r2SCAN predicts that the V-Ru-Au compound V2RuAu [P4/nmm] has a net moment of 0.00 μB/atom. r2SCANh gives K12Ti12TeS29 [C2] a net moment of 0.00 μB/atom. r2SCAN+rVV10 gives LiInO2 [Fd-3m] a bulk modulus of 111 GPa. HSE06 gives ordered In0.5Ga0.5Sb [Pmc21] a computed least direct gap of 0.43 eV and a computed band gap with spin-orbit coupling of 0.20 eV. When In0.5Ga0.5Sb (alloy, F-43m) is measured, the band gap is 0.43 eV and the band gap is 0.34 eV. r2SCANh gives ZnInAsTe [R3m] a net moment of 0.00 μB/atom. r2SCAN predicts that the (130) surface of Ti3TaN2 [Cmcm] has a work function of 4.09 eV. r2SCAN predicts that the ZnBeScAlO5 (001) surface [Pc] has a surface energy of 1.15 J/m2. r2SCAN predicts that Ga5V4O16(PO4)·H2O [P1] has a depth of the self-trapped hole's level of 2.63 eV, a hole self-trapping energy of 1.32 eV and a depth of the level of a hole self-trapped on O of 2.63 eV. r2SCAN gives MgIr3O6 [P21] a volume of 10.3 Å³/atom. HSE06 predicts that BaSrCa5Bi2SiO6 [Fmm2] has a computed least direct gap of 1.51 eV. DD-r2SCANH with spin-orbit coupling predicts that MgBe4Se2S3 [Imm2] has a computed band gap of 4.17 eV. r2SCAN+rVV10 predicts that a neutral yttrium monovacancy (V_Y) in CaY2Se4 (calcium yttrium selenide) [I-42d] (yttrium-rich environment) has a defect formation energy of 7.88 eV. HSE06, as a correction to r2SCAN predicts that the (10-14) surface of Ba2SeS [R-3m] has an ionisation energy by HSE06 at the most stable face of 4.87 eV and an electron affinity by HSE06 of 1.96 eV. the study of doping limits (r2SCAN, against HSE06's band edges) predicts that YBi15O24 (yttrium bismuth oxide) [Pm] has a n-type doping limit below the conduction-band bottom of 0.53 eV. r2SCAN predicts that CuAu6Al2 [P-62m] has a bulk modulus of 145 GPa. r2SCAN predicts that a (10-10) slab of V3Re4N5 (vanadium rhenium nitride) [P-6m2] has a surface energy of 3.17 J/m2. r2SCAN+rVV10, against HSE06's band edges predicts that beryllium replacing aluminum (Be_Al) in AlIrI2Br4 [C2/c] has a defect's deepest level, from the nearer band edge of 0.75 eV and a defect's acceptor level, above the valence-band top of 0.75 eV. r2SCAN+rVV10 gives antifluorite rubidium selenide an energy of formation of -1.26 eV/atom. r2SCAN gives V3AuC2 (vanadium gold carbide) [R-3m] a volume of 11.3 Å³/atom. r2SCAN+rVV10 predicts that Zr4NbMo12SbO48 [P31m] has a volume of 15.1 Å³/atom. r2SCAN+rVV10 predicts that SrBiTaO4F2 [Pc] has a net moment of 0.00 μB/atom. r2SCAN+rVV10 gives Ba6Ga2TeO12 [C2/m] a bulk modulus of 93 GPa. r2SCAN+rVV10 predicts that BaSb2As [C2] has a net moment of 0.00 μB/atom. r2SCAN gives the Cs3HgInTeS3 (101) surface [P21/c] a surface energy of 0.17 J/m2. r2SCAN predicts that perovskite potassium tantalate has an electronic permittivity by r2SCAN of 4.91. In experiments on it, the electronic permittivity is 4.592. HSE06 gives (NH4)2Cd(NH3)2(C2O4)Cl2 [P2/c] a computed band gap of 4.84 eV. r2SCAN predicts that Ba20OTe19 [P-1] has a bulk modulus of 28 GPa. r2SCAN gives CaLaRu2Ge2 (calcium lanthanum ruthenium germanide) [Pmma] a bulk modulus of 70 GPa. r2SCAN+U gives Gd7Cu16ZnO32 (gadolinium copper zinc oxide) [P1] a volume of 11.0 Å³/atom. r2SCAN+rVV10 predicts that NbWTe4 [Cm] has a volume of 26.1 Å³/atom. r2SCAN+rVV10 predicts that the (010) surface of Cu2ZnGeTe2S2 [P1] has a surface energy of 0.61 J/m2. PBEsol predicts that a (001) slab of Ba3Sr4Ge13 (barium strontium germanide) [P21/m] has a work function of 1.71 eV.